Computed values

α-cristobalite SiO2(101) slab bearing 4.9 single silanols (≡Si-OH) per square nanometer of surface, band of the O-H stretch of hydrogen-bonded OH bonded to Si (one mode per cell) at the reacting site before the step Ga-O-H* + HfCl4 → Ga-O-HfCl3* + HCl (earlier: GaMe3 binds at O-H and loses Me as CH4, then H2O replaces the grafted group's Me with OH, releasing CH4 (twice)), cell area 1.6 nm² by DFT (PBEsol) (remark: not checked against measurements; another conformer than in r2SCAN+rVV10) → infrared intensity (per cell, field normal to the surface) 210 km/mol